Computed values

(001) InTa4Te4Se4 surface [F-43m, cubic], 16.8-Å-thick slab / DFT (PBE) / workfunction: 4.62 eV
HfSTe, neutral V(Te) defect in a sheet, in-plane strain ε_xx = ε_yy = +2.4%, 36 atoms per cell / PW91 / workfunction: 4.56 eV
Ge2SbAlSe5 [P3m1, trigonal], two-dimensional (2D) nanosheet, 2 layers thick / r2SCAN meta-GGA (remark: doubtful) / workfunction: 3.99 eV
(010) VNb2ScB4 surface [Amm2, orthorhombic], 6.6-Å-thick slab / RPBE / workfunction: 3.30 eV
Cd2LaCa, (110)-oriented film, slab thickness of about 11 Å / DFT (PBEsol) / workfunction: 3.23 eV
rhodium monogermanide, (001)-oriented film, approximately 10 Å thick, with Si on the outermost Ge sites / PBEsol+SOC / workfunction: 4.67 eV
(001) MnP-type nickel monosilicide surface [Pnma, orthorhombic], 11.0-Å-thick slab / optB88-vdW / workfunction: 4.62 eV [observed: NiSi (Pnma): work function = 4.82 eV]
(11-20) CuAg surface [R-3m, rhombohedral], 8.3-Å-thick slab / r2SCAN meta-GGA / workfunction: 4.22 eV